Computed values

At the r²SCAN level, Ni$_2$AuGa [P4/mmm] (+1.2% (001) biaxial strain) shows an average volume per atom of 13.0 A^3/atom.
According to r2SCAN+rVV10, Si$_3$CGe$_2$ [I$\bar{4}$m2] (under uniaxial strain of -3.6% in the [110] direction) has an average volume per atom of 16.7 A^3/atom.
According to GGA-PBEsol, Ga2AlN2As [Imm2] has an average volume per atom of 14.2 A^3/atom.
According to PET-OMat-S (machine-learned potential), Sr$_4$SnTe$_5$ [I4/mmm] has an average volume per atom of 37.1 A^3/atom.